First-principles data

| Formula | Space group | System | Functional | Remark | Result |
|---|---|---|---|---|---|
| tetragonal Ti₂TaIn | P4/mmm, no. 123 | - | PBEsol+DMFT | - | largest persistent d-electron local moment in the paramagnet 0.137 μ_B; largest equal-time local magnetic moment of any d shell 1.637 μ_B; quasiparticle mass enhancement 1.125 |
| rhombohedral ZrTiNSe | R3m, no. 160 | on the lattice of ZrTiCSe | PBEsol+DMFT | - | largest persistent d-electron local moment in the paramagnet 0.218 μ_B; largest equal-time local magnetic moment of any d shell 1.556 μ_B; quasiparticle mass enhancement 1.211 |
| monoclinic BaMnSO | P2₁/m, no. 11 | - | PBEsol+DMFT | - | largest persistent d-electron local moment in the paramagnet 4.739 μ_B; largest equal-time local magnetic moment of any d shell 4.766 μ_B |
| CsRb3Pd2Te4 | C2 | - | PBEsol+DMFT | - | largest persistent d-electron local moment in the paramagnet 0.000 μ_B; largest equal-time local magnetic moment of any d shell 0.705 μ_B |
| tetragonal YTiAl | P4/nmm, no. 129 | on the lattice of YHfAl | PBEsol+DMFT | - | largest persistent d-electron local moment in the paramagnet 0.417 μ_B; largest equal-time local magnetic moment of any d shell 1.704 μ_B; quasiparticle mass enhancement 1.207 |
| orthorhombic Ba₂CuO₃ | Immm, no. 71 | -0.5% uniaxial strain along [001] | PBEsol+DMFT | - | largest persistent d-electron local moment in the paramagnet 0.052 μ_B; largest equal-time local magnetic moment of any d shell 0.689 μ_B; quasiparticle mass enhancement 1.202 |
| cubic LiRh₂Ga | Fm3̄m, no. 225 | on the lattice of LiRh2Al | PBEsol+DMFT | - | largest persistent d-electron local moment in the paramagnet 0.076 μ_B; largest equal-time local magnetic moment of any d shell 1.141 μ_B; quasiparticle mass enhancement 1.142 |
| CoAlGe | P4/nmm | +2% biaxial strain in the (110) plane | PBEsol+DMFT | - | largest persistent d-electron local moment in the paramagnet 0.280 μ_B; largest equal-time local magnetic moment of any d shell 1.364 μ_B; quasiparticle mass enhancement 1.508 |
| CuMnAs | P4/nmm | -3% biaxial strain in the (001) plane, other dimensions held | PBEsol+DMFT | not the ground state | largest persistent d-electron local moment in the paramagnet 2.386 μ_B; largest equal-time local magnetic moment of any d shell 2.846 μ_B |
| monoclinic K₂CoF₂Br₂ | C2/m, no. 12 | +2% biaxial strain in the (001) plane, other dimensions held | PBEsol+DMFT | - | largest persistent d-electron local moment in the paramagnet 2.957 μ_B; largest equal-time local magnetic moment of any d shell 2.969 μ_B |
| Ba2RuAlO6 | Fm-3m | - | PBEsol+DMFT | not the ground state | largest persistent d-electron local moment in the paramagnet 2.298 μ_B; largest equal-time local magnetic moment of any d shell 2.624 μ_B |
| tetragonal LaCo₂Ga₂B | P4/mmm, no. 123 | +3.38% shear strain between [100] and [001] | PBEsol+DMFT | - | largest persistent d-electron local moment in the paramagnet 0.386 μ_B; largest equal-time local magnetic moment of any d shell 1.446 μ_B; quasiparticle mass enhancement 1.555 |
| tetragonal TaPd | P4/nmm, no. 129 | +1.5% biaxial strain in the (001) plane | PBEsol+DMFT | - | largest persistent d-electron local moment in the paramagnet 0.018 μ_B; largest equal-time local magnetic moment of any d shell 0.821 μ_B; quasiparticle mass enhancement 1.008 |
| cubic NbFe₅ | F4̄3m, no. 216 | at 6 GPa | PBEsol+DMFT | - | largest persistent d-electron local moment in the paramagnet 2.325 μ_B; largest equal-time local magnetic moment of any d shell 2.657 μ_B |
| Cr3Si-type Nb₃Pt | - | - | PBEsol+DMFT | - | largest persistent d-electron local moment in the paramagnet 0.160 μ_B; largest equal-time local magnetic moment of any d shell 1.737 μ_B; quasiparticle mass enhancement 1.125 |
| tetragonal Mn₄CoPd | P4/mmm, no. 123 | - | PBEsol+DMFT | - | largest persistent d-electron local moment in the paramagnet 3.089 μ_B; largest equal-time local magnetic moment of any d shell 3.371 μ_B |
| monoclinic BaNbP₂O₈ | C2/m, no. 12 | +2.25% uniaxial strain along [100] | PBEsol+DMFT | - | largest persistent d-electron local moment in the paramagnet 0.933 μ_B; largest equal-time local magnetic moment of any d shell 1.489 μ_B |
| HfTiO6 | Pm | - | PBEsol+DMFT | - | largest persistent d-electron local moment in the paramagnet 0.000 μ_B; largest equal-time local magnetic moment of any d shell 1.159 μ_B |
| tetragonal LiNi₂P₂ | I4/mmm, no. 139 | +4.5% biaxial strain in the (001) plane | PBEsol+DMFT | - | largest persistent d-electron local moment in the paramagnet 0.064 μ_B; largest equal-time local magnetic moment of any d shell 0.995 μ_B; quasiparticle mass enhancement 1.232 |
| MnFeAl2 | P4/mmm | +2% biaxial strain in the (100) plane, other dimensions held | PBEsol+DMFT | - | largest persistent d-electron local moment in the paramagnet 2.431 μ_B; largest equal-time local magnetic moment of any d shell 2.864 μ_B |
| Mg3Sc2Fe | P4/mmm | - | PBEsol+DMFT | - | largest persistent d-electron local moment in the paramagnet 0.241 μ_B; largest equal-time local magnetic moment of any d shell 1.683 μ_B; quasiparticle mass enhancement 1.169 |
| tetragonal Y₃PdMg₂ | P4/mmm, no. 123 | - | PBEsol+DMFT | - | largest persistent d-electron local moment in the paramagnet 0.005 μ_B; largest equal-time local magnetic moment of any d shell 0.748 μ_B; quasiparticle mass enhancement 1.001 |
| trigonal CoPdNi₄ | P3m1, no. 156 | +2.4% uniaxial strain along [11-20], other dimensions held | PBEsol+DMFT | - | largest persistent d-electron local moment in the paramagnet 1.379 μ_B; largest equal-time local magnetic moment of any d shell 1.816 μ_B; quasiparticle mass enhancement 2.846 |
| cubic In₄Co₄BiSb₃ | P4̄3m, no. 215 | -1% uniaxial strain along [110] | PBEsol+DMFT | - | largest persistent d-electron local moment in the paramagnet 0.174 μ_B; largest equal-time local magnetic moment of any d shell 1.349 μ_B; quasiparticle mass enhancement 1.298 |